First-principles data

crystal	symmetry	case	theory	remark	result
process SiOFBr(g) + e⁻ → SiOBr(g) + F⁺(g) + 2e⁻	-	-	r2SCAN-D4//ωB97X-D3(BJ)	not checked against measurements	thermodynamic energy threshold E_thr at 0 K 23.44 eV
CHNH adsorbed on Al-terminated Al3Ta(110)	-	-	optB88-vdW//rev-vdW-DF2	the same calculation in rev-vdW-DF2 missed its lab check	energy of formation from CH4(g), NH3(g) and H2(g) 1.32 eV
amorphous In2O3	-	O atom (bonded to 4 In; 2.70 Å from the defect) at interstitial H (charge +1; as a hydroxyl; nearest metals In at 2.7 Å, In at 2.7 Å, In at 2.8 Å, In at 3.1 Å and In at 3.3 Å)	LAK on r2SCAN geometries	such values missed their lab check; a learned potential made the glass; includes a lasting rearrangement of the glass	NQCC C_Q for ¹⁷O 1.95 MHz
SiO2/Al0.25Ga0.75N structure with polar interfaces	-	N atom (bonded to 1 Si at 1.82 Å and 3 Ga at 1.94 to 1.95 Å; 0.7 Å into the Al0.25Ga0.75N from the interface at the N face (000-1) of Al0.25Ga0.75N) in a stack	HSE06 ΔSCF	atoms' shifts narrowly missed their lab check; one small model of the interface	N 1s core-level shift with respect to the mean binding energy in the Al0.25Ga0.75N interior 0.37 eV
AlF3 adsorbed on Al-terminated RuAl(100)	-	-	detailed balance with unit sticking on r2SCAN+rVV10//rev-vdW-DF2	the same calculation in rev-vdW-DF2 missed its lab check on binding energies	log10 k_des (s⁻¹) at 200 °C -14.4; log10 k_des (s⁻¹) at 300 °C -8.9; log10 k_des (s⁻¹) at 400 °C -5.1
Ca7Ni4Sn13	P4/m	r²SCAN geometry	DFT-PBEsol	-	a-axis ρ₀λ figure of merit in the constant-mean-free-path approximation 37.6 ×10⁻¹⁶ Ω m²; ρ₀λ product along c (constant mean free path approximation) 16.5 ×10⁻¹⁶ Ω m²; product of bulk resistivity and electron mean free path ρ0λ (constant λ, conductivity averaged over directions) 26.4 ×10⁻¹⁶ Ω m²
hydroxylated rutile SnO2(110) at terminal and bridging OH coverages of 4.7 and 4.7 per nm²	-	reaction (O)2Sn(NMe2)2* + H2O → (O)2Sn(NMe2)(OH)* + HNMe2 (co-reactant's ligand exchange; following O-H* + Sn(NMe2)4 → O-Sn(NMe2)3* + HNMe2 and then O-H* + O-Sn(NMe2)3* → (O)2Sn(NMe2)2* + HNMe2; the grafted Sn is bonded to two O of the surface), cell cross-section 1.29 nm² parallel to the surface	transition-state theory on ωB97M-V//r2SCAN+rVV10	r2SCAN+rVV10 missed its lab check on barriers; a lower path may exist; sensitive to the slab's thickness; the products lie above the transition state; the starting fragment isn't quite the equation's	log10 of the reaction rate per free site in s⁻¹ from the gas at 1 Torr and 100 °C 2.7; log10 of the reaction rate per free site in s⁻¹ from the gas at 1 Torr and 200 °C 2.4; log10 of the reaction rate per free site in s⁻¹ from the gas at 1 Torr and 300 °C 2.2; log10 of the reaction rate per free site in s⁻¹ from the gas at 1 Torr and 400 °C 2.1; log10 of the surface reaction rate constant in s⁻¹, starting from the adsorbed state, at 100 °C 5.2; log10 of the surface reaction rate constant in s⁻¹, starting from the adsorbed state, at 200 °C 6.9
amorphous InGaZnO4 of low density (5.24 g/cm³)	-	H atom (neighbours Ga at 1.61 Å (which has 3 O), In at 2.25 Å (5 O); nearest O at 2.68 and 2.69 Å; H at 2.23 Å) at an O vacancy holding two H (charge 0; as two H on metals; the missing O was bonded to 2 In and 1 Ga; nearest metals Ga at 1.8 Å, In at 2.3 Å, In at 2.4 Å, Ga at 3.2 Å and Ga at 3.4 Å)	DFT-r2SCAN	such values missed their lab check, which had only other elements; a learned potential made the glass	C_Q(²H) 0.071 MHz; asymmetry parameter η of the electric field gradient tensor 0.12
H interstitial in amorphous In-Ga-O (In:Ga = 2:1)	-	independent structural model 8 with 180 atoms	DD-PBE0 + transition-state theory with r2SCAN prefactors	a learned potential made the glass; the activation energy is too high, to judge by measurements	activation energy for defect diffusion (charge +1, 100–400 °C) 1.36 eV; log10 D0 (cm²/s), q = +1, 100–400 °C -1.2
electron-induced dipolar dissociation of gaseous CH2ClBr into Br⁻ and CH2Cl⁺	-	-	r2SCAN-D4//ωB97X-D3(BJ)	not checked against measurements	thermodynamic energy threshold E_thr at 0 K 8.19 eV
aqueous-phase displacement of H2O from the [BiCl(H2O)7]²⁺ ion by Cl⁻ to form [BiCl2(H2O)6]⁺	-	-	ωB97M-V/SMD//B3LYP-D4 with no outer waters	this method missed its lab check; the method's mean absolute error on like measurements is 8.1 log units	log10 K_assoc at T = 25 °C 8.8; standard Gibbs free energy of reaction at 25 °C -50.4 kJ mol⁻¹
stack of orthorhombic Hf0.5Zr0.5O2 between W(001) electrodes with 6.0 more O per nm²	-	interface-2	DFT-r2SCAN	one small model of the interface	areal density of electrode–oxide W-O bonds 20.3 per nm²; d_avg(W-O) across the electrode/oxide interface 2.06 Å
Ag ad-cluster of 3 atoms on Co(0001)	-	unreacted with the surface	RPBE	the same calculation in r2SCAN+rVV10 missed its lab check	energy of the heaped or upright form less the flat-lying form 0.68 eV
a-SiN:H with 20 at.% H (Si44N62H26 model)	-	reaction Si-N + H2 → Si-H + H-N of one molecule with one Si-N bond, minimum over the sampled bonds of this type	r2SCAN on r2SCAN+rVV10 geometries	barely checked against measurements; the glass is a bond-switching model; probably about 0.2 eV too low, to judge by coupled cluster on molecules; the attacked bond doesn't fully break	energy of the transition state with respect to the separated reactants (free molecule and glass) 1.33 eV
asymmetric 48.6° grain boundary (2 -5 0)/(-14 -1 8) (Σ87) in fcc Cu	-	-	DFT-r2SCAN	not checked against measurements	grain boundary formation energy 1.05 J/m²
Al	Fm-3m	under (110)[1-10] shear, all other stress components relaxed	DFT-PBEsol	-	true stress in shear at 1.4% strain 0.39 GPa; true stress in shear at 3.5% strain 0.98 GPa; true stress in shear at 7% strain 1.98 GPa; true stress in shear at 10.5% strain 2.93 GPa; true stress in shear at 14% strain 3.84 GPa; true stress in shear at 17.5% strain 4.81 GPa